Computed values

When IrHo (Pm-3m) is measured, the formation enthalpy is -161 kJ/mol (298 K, high temperature calorimetry). PBEsol gives IrHo (space group Pm3̄m, no. 221) a formation energy from the elements of -0.8 eV/atom.